[r²SCAN+rVV10] PbZn3Hg2S5Se in Cm, No. 8: formation energy = -0.64 eV atom⁻¹
[PBEsol] NiPtBr6 in R-3 (remark: not the ground state): formation energy = -0.39 eV atom⁻¹
[PET-OMAD-S (machine-learned potential)] Cd2HgSeTe2 in P3m1, No. 156: formation energy = -0.33 eV atom⁻¹
[r²SCAN] Mg7Se3Te4 in R3m: formation energy = -1.21 eV atom⁻¹
[HSE06] EuSc2O4I in P4/mmm, No. 123: formation energy = -3.03 eV atom⁻¹
[PBEsol] BaSrSe2O8 in R-3: formation energy = -1.73 eV atom⁻¹
[PBEsol] BaSrAg2Sb2 in P-3m1, No. 164: formation energy = -0.78 eV atom⁻¹
[r²SCAN+D3(BJ)] P4Se3 in Pnma, No. 62: formation energy = -0.04 eV atom⁻¹
[PBEsol] NaK2TlBr4 in Cmmm, No. 65: formation energy = -1.56 eV atom⁻¹
[PBEsol] Al2TeS in R3m, No. 160: formation energy = -0.34 eV atom⁻¹
[optB88-vdW] NiCuAl2 in P3m1, No. 156: formation energy = -0.12 eV atom⁻¹
[r²SCAN+D3(BJ)-ATM] K2AlInTe4 in I-42m, No. 121: formation energy = -0.92 eV atom⁻¹
[r²SCAN] Y5Ga in P4/mmm, No. 123: formation energy = -0.20 eV atom⁻¹
[HSE06] RbKLiP in P63mc, No. 186: formation energy = -0.33 eV atom⁻¹
[HSE06] YSc2In3S6 in C2/m, No. 12: formation energy = -1.50 eV atom⁻¹
[r²SCAN] BaGa4Al3 in P4/mmm, No. 123: formation energy = -0.26 eV atom⁻¹
[PET-OMat-S+D3(BJ) (machine-learned potential)] MgHg3S4 in I-42m: formation energy = -0.51 eV atom⁻¹
[HSE06] In5Ga2P7 in I-4m2: formation energy = -0.37 eV atom⁻¹
[optB88-vdW] Sr4Pd3PtAs4 in C2, No. 5 (remark: doubtful: it includes the strain energy of another functional's geometry): formation energy = -1.00 eV atom⁻¹
[r²SCAN] MgHf2Pd3 in P4/mmm, No. 123: formation energy = -0.67 eV atom⁻¹
[vdW-DF3-opt2] HfPt2Te6 in R-3, No. 148 (remark: doubtful: it relaxed to a cell whose proportions differ from the given one's by over 8%): formation energy = -0.38 eV atom⁻¹
[HSE06] GeSn2Se2Te in P3m1, No. 156 (remark: doubtful: it includes the strain energy of another functional's geometry): formation energy = -0.28 eV atom⁻¹
[r²SCAN] ZrV3C4 in Pm-3m, No. 221: formation energy = -0.52 eV atom⁻¹
[PBEsol] NbAsP in C2/m, No. 12: formation energy = -0.67 eV atom⁻¹